Calculated properties

Mg2ZnTe3 (Cc, No. 9), temperature: 300
functional: HSE06
maximum directional lattice thermal conductivity κ_lat at T = 300 K (BTE with HSE06 force constants): 11.41 W m-1 K-1
average lattice thermal conductivity without isotope scattering at 300 K from the Boltzmann transport equation using HSE06: 10.99 W m-1 K-1
relative contribution of four-phonon processes to the scattering of heat-carrying modes at 300 K, from the Boltzmann transport equation with HSE06: 16.0 %
thermal-conductivity-weighted median phonon mean free path at 300 K from HSE06 BTE calculations: 256.7 nm
κL along a at 300 K (HSE06, BTE): 11.02 W m-1 K-1
BTE-calculated LTC along the b axis at 300 K using HSE06: 10.19 W m-1 K-1